Computed values

r2SCAN predicts that a Zn atom (neighbours O at 1.89, 1.98 and 2.00 Å; nearest metal Ga at 2.78 Å; 2.04 Å from the defect) at an O vacancy (charge +1; the missing O was bonded to 1 Ga and 2 Zn; nearest metals Ga at 1.5 Å, Zn at 2.0 Å, Zn at 2.0 Å, Ga at 2.9 Å and Ga at 3.0 Å) in a-InGaZnO4 (cooling rate 3 K/ps) (remark: not checked against measurements; a learned potential made the glass; the isotropic part lacks core polarization; this form is never the stable one in HSE06) has an isotropic value of the ⁶⁷Zn hyperfine A tensor of 80.0 MHz, a ⁶⁷Zn hyperfine tensor eigenvalue closest to zero of 72.0 MHz, a ⁶⁷Zn hyperfine principal value (intermediate in magnitude) of 74.0 MHz and a largest-magnitude principal value of the ⁶⁷Zn hyperfine tensor of 94.0 MHz.
DD-PBE0 on HSE06 geometries predicts that oxygen-site nitrogen (NO) in alpha-quartz silicon(IV) oxide (charge +1, spin 1, about C1 symmetry, nucleus: Si with 3 O at 1.58 to 1.59 Å and 1 N at 1.81 Å, 1.81 Å from the atom with the most spin) (remark: HSE06, which gave the structure, may spread the hole too far) has a Voronoi spin population of the atom of -0.007 electrons.
r²SCAN+rVV10 gives the reaction Ru(tmm)(CO)3 → Ru(tmm)(CO)2* + CO* (Ru(tmm)(CO)3 = tricarbonyl(trimethylenemethane)ruthenium) at a full inhibitor layer of benzaldehyde (bound by benzaldehyde → C7H5O* + ½ H2; 2.5 per nm²), less one molecule per cell, on bare Ru(0001) slab (1.57 nm² supercell) (remark: the inhibitors move aside, over an unknown barrier) a net Bader charge of the reacting C atom at the TS of 0.53 e.
transition-state theory on r²SCAN+rVV10 predicts that the reaction O-H* + HfCp(OMe)3 → O-Hf(OMe)3* + CpH (HfCp(OMe)3 = (cyclopentadienyl)trimethoxohafnium) at a full inhibitor layer of bis(dimethylamino)dimethylsilane (bound by SiMe2(NMe2)2 + H* → SiC4H12N* + C2H7N; 1.7 per nm²) on a-HfO2 with an OH site density of 6.7 sites/nm² (in-plane cell area 1.19 nm², pressure of the gas 10 Pa) (remark: not checked against measurements; one patch of a glass that a learned potential made; with estimated vibrations) has a log10 of the prefactor of the reaction from the adsorbed state in s⁻¹ at 250 °C of 6.7 and a log k (base 10, k in s⁻¹) for the surface reaction from the adsorbed state at 250 °C of -1.6.